DFT results

DFT (PBEsol) predicts that Cs2FeSe2O6 (R-3m) has a lowest zone-centre optic mode frequency (negative when imaginary) of 63.54 1/cm.
SevenNet-l3i5+D3(BJ) (machine-learned potential) predicts that polar orthorhombic HfO2 (Pca2_1) (+2.25% shear strain between [010] and [001]) has an E_strain of 1.453 meV/atom and a τ of 1.868 GPa.
rev-vdW-DF2 predicts that In4S2Se3Te (Pm) has an atomic volume of 26.9 Å^3/atom.
MACE-MPA-0 (machine-learned potential) gives SrC4O4 (I41/amd) a bulk modulus B0 of 48 GPa.
r2SCAN+D3(BJ) gives Hf4TiSSe9 (P3m1) a calculated Eg^dir of 0.290 eV.
DFT (LDA) predicts that a sheet of Ga4TeSeS2 (+0.75% uniaxial strain along a shortest lattice vector) (remark: doubtful) has an electron affinity of 4.27 eV.
DFT (PBEsol) predicts that SrMoF6 (R-3) has a D(E) averaged from about 0.2 eV below to about 0.2 eV above EF of 0.962 states/eV per atom, a near-EF spin polarization of 100 % and a highest spin magnetic moment among all atomic sites of 1.679 μ_B.
rev-vdW-DF2 predicts that Al5Cd (Pmma) (on the lattice of Al5Zn) has a D(E) averaged from about 0.4 eV below to about 0.4 eV above EF of 0.353 states/eV per atom.
DFT (r2SCAN) predicts that BaSr2FeO5 (Immm) (spins ferromagnetic) (remark: doubtful: the k-mesh, or the interpolation on it, may be too coarse) has a highest spin magnetic moment among all atomic sites of 2.555 μ_B.
DFT (r2SCAN) gives Ti6ZnSn (P4/mmm) a D(E) averaged from about 0.4 eV below to about 0.4 eV above EF of 1.222 states/eV per atom.
DFT (PBEsol) gives Mn4AgAl5 (P4/mmm) a net magnetic moment μ of 0.87 Bohr magnetons per atom.
hybrid DFT (HSE06) predicts that YNi2Ga2 (Fddd) has an atomic volume of 16.7 Å^3/atom.
SCAN gives SnGeSe (P4/nmm) a D(E) averaged from about 0.2 eV below to about 0.2 eV above EF of 0.303 states/eV per atom.
optB86b-vdW gives PbZnSe2 (I-42d) an atomic volume of 26.1 Å^3/atom.
vdW-DF2 gives CoCl3 (R-3) an atomic volume of 22.2 Å^3/atom.
DFT (PBEsol) gives CsScTe2 (P6_3/mmc) (remark: without LO-TO splitting) an ω_max(Γ) of 241 1/cm.
MACE-MPA-0 (machine-learned potential) predicts that LaY2Ni4Zn2 (C2/m) has an enthalpy of formation of -0.44 eV atom⁻¹.
PET-MAD-S 1.6 (machine-learned potential) predicts that Ti2S (P6_3/mmc) has an elastic stiffness constant C44 of 86.04 GPa, a Voigt-Reuss-Hill Poisson ratio ν_VRH of 0.253, a longitudinal sound velocity vl (polycrystalline) of 7.131 km s⁻¹, a vt (polycrystal) of 4.102 km s⁻¹ and a Debye temperature from elastic wave velocities of 537.6 K.
DFT (r2SCAN) gives Hf2Ta3As4 (Cm) a crystal density of 11.20 g cm⁻³, an avg. NN distance rNN of 2.651 Å, a cell parameter a of 13.94 Å, a cell parameter along the b axis of 3.530 Å, a unit-cell edge length c of 9.724 Å and a conventional unit cell angle β of 132.0 °.
DFT (LDA) predicts that C27H22N2O (P-1) has a calculated E_gap of 1.83 eV.
vdW-DF2 gives ZrW2MoC4 (C2/m) a D(E) averaged from about 0.2 eV below to about 0.2 eV above EF of 0.508 states/eV per atom.
r2SCAN-L gives SrCo3O4 (Cmmm) (remark: doubtful: it includes the strain energy of another functional's geometry) an enthalpy of formation of -1.41 eV atom⁻¹.
DFT (r2SCAN) predicts that Ba2PtO2F2 (I4/mmm) (-3.6% biaxial strain in the (110) plane) has an atomic volume of 16.7 Å^3/atom.
DFT (PBEsol) gives KLiTlBi (R3m) an atomic volume of 32.5 Å^3/atom.
DFT (r2SCAN) gives Y2Pt5Si2 (P4/mmm) an elastic stiffness constant C44 of 88.08 GPa, a Voigt-Reuss-Hill Poisson ratio ν_VRH of 0.340, a longitudinal sound velocity vl (polycrystalline) of 4.364 km s⁻¹, a vt (polycrystal) of 2.148 km s⁻¹ and a Debye temperature from elastic wave velocities of 278.5 K.
DFT (PBEsol) gives NpNi2Ge2 (I4/mmm) (remark: not the ground state; doubtful) a D(E) averaged from about 0.2 eV below to about 0.2 eV above EF of 2.113 states/eV per atom and a highest spin magnetic moment among all atomic sites of 3.407 μ_B.
DFT (r2SCAN) gives ordered Sn0.25Ge0.75 (P-4m2) a lowest zone-centre optic mode frequency (negative when imaginary) of 67.84 1/cm.
DFT (r2SCAN) gives BaSrScBiO6 (R3) an electron effective mass m* of 0.59 m_0.
DD-r2SCANH gives HgB2C8N8 (P-3m1) a calculated Eg^dir of 8.803 eV.
DFT (r2SCAN) gives PdPtAu7 (P-31m) an enthalpy of formation of -0.02 eV atom⁻¹.
DFT (r2SCAN) gives In2TiF6 (P-3m1) (+1.6% uniaxial strain along [1-100]) an atomic volume of 16.0 Å^3/atom.
PET-OMat-S (machine-learned potential) gives Na2ZnGeTe4 (I-4) a bulk modulus B0 of 20 GPa.